Simulation summary

TPSS gives PbSi$_2$CGe$_2$ [P3m1, #156] (remark: doubtful: it includes the strain energy of another functional's geometry) a ΔH$_f$ of 0.5 eV/atom.